## Ca6Cu2N4OS (I4/mmm)
r2SCAN+rVV10 results
remark: doubtful: it includes the strain energy of another functional's geometry
energy of mixing from Ca3CuN2O and Ca3CuN2S in the P4/mmm structure: 29.24 meV/atom